Calculated properties

Al atom adsorbed on Al-terminated D022-Al₃Ta(101), without reconstruction, thermodynamically most stable termination by DFT-PBEsol (remark: the same calculation in r2SCAN missed its lab check on pure metals' adatoms; this ideal face wouldn't be stable in equilibrium) => barrier height for migration along the [010] direction 0.82 eV, migration barrier perpendicular to [010] 1.21 eV